{"compound": "fluorite-type SiO2", "space_group": "Fm-3m", "method": "rigid-ion Morse (force field)", "structural energy difference relative to the P3121 form [meV per atom]": 1207}